Simulation summary

An In atom (bonded to 5 O at 2.04 to 2.29 Å) in amorphous form of InGaZnO4 (defect-free, quenched sample 1) was studied in DFT (r2SCAN) (remark: such values missed their lab check, which had only other elements; a learned potential made the glass), where its ¹¹⁵In C_Q equals 272 MHz and its electric field gradient asymmetry parameter equals 0.85.